Simulation summary

Q: What does r²SCAN + transition-state theory give for interstitial H in amorphous In2O3 (180-atom sample no. 3) (remark: a learned potential made the glass; the activation energy is too high, to judge by measurements)?
A: The base-10 logarithm of the defect diffusivity in cm²/s at 100 °C in the +1 charge state is -18.0 and the base-10 logarithm of the defect diffusivity in cm²/s at 200 °C in the +1 charge state is -14.7.

Task: estimate the HSE06 + transition-state theory with r²SCAN prefactors result for interstitial H in amorphous In-Hf-Zn-O with an In:Hf:Zn atomic ratio of 3:1:2 (145-atom sample no. 6) (remark: a learned potential made the glass; the activation energy is too high, to judge by measurements on In-Ga-Zn oxides; corrected for the glass's own relaxation).
Answer: base-10 logarithm of the defect diffusivity in cm²/s at 100 °C in the +1 charge state -23.4, base-10 logarithm of the defect diffusivity in cm²/s at 200 °C in the +1 charge state -18.6, base-10 logarithm of the defect diffusivity in cm²/s at 300 °C in the +1 charge state -15.5 and base-10 logarithm of the defect diffusivity in cm²/s at 400 °C in the +1 charge state -13.4

Task: estimate the HSE06 + transition-state theory with r²SCAN prefactors result for V_O defect in amorphous In-Zn oxide, In/Zn = 1/3 (153-atom sample no. 1) (remark: a learned potential made the glass; not checked against measurements; corrected for the glass's own relaxation).
Answer: base-10 logarithm of the defect diffusivity in cm²/s at 100 °C in the +2 charge state -20.9, base-10 logarithm of the defect diffusivity in cm²/s at 200 °C in the +2 charge state -16.7, base-10 logarithm of the defect diffusivity in cm²/s at 300 °C in the +2 charge state -14.0 and base-10 logarithm of the defect diffusivity in cm²/s at 400 °C in the +2 charge state -12.2

Task: estimate the HSE06 (relaxed in HSE06) + transition-state theory with r²SCAN prefactors result for hydrogen interstitial (H_i) in amorphous In-Zn oxide with In:Zn = 1:2 (mean over samples) (remark: a learned potential made the glass; the activation energy is too high, to judge by measurements).
Answer: base-10 logarithm of the defect diffusivity in cm²/s at 100 °C in the +1 charge state -17.0, base-10 logarithm of the defect diffusivity in cm²/s at 200 °C in the +1 charge state -13.7, base-10 logarithm of the defect diffusivity in cm²/s at 300 °C in the +1 charge state -11.5 and base-10 logarithm of the defect diffusivity in cm²/s at 400 °C in the +1 charge state -9.9